Calculated properties

non-crystalline InGaZnO₄, O atom (bonded to 1 In, 1 Ga and 2 Zn; 3.07 Å from the defect) at interstitial H (charge -1; as H on metal; nearest metals In at 1.9 Å, Ga at 2.0 Å, Zn at 2.6 Å, Ga at 3.1 Å and Zn at 3.4 Å)
functional: LAK on r2SCAN geometries
remark: such values missed their lab check; a learned potential made the glass; usually not the lowest form at this charge
quadrupole coupling C_Q of ¹⁷O: 2.57 MHz